Simulation summary

Within HSE, AlSiS₃ (C2/m, monoclinic) is found to have a theoretical energy gap of 3.28 eV.
Within rev-vdW-DF2, BiPbBaTlAsF₅ (P3m1, trigonal) is found to have a theoretical energy gap of 0.57 eV.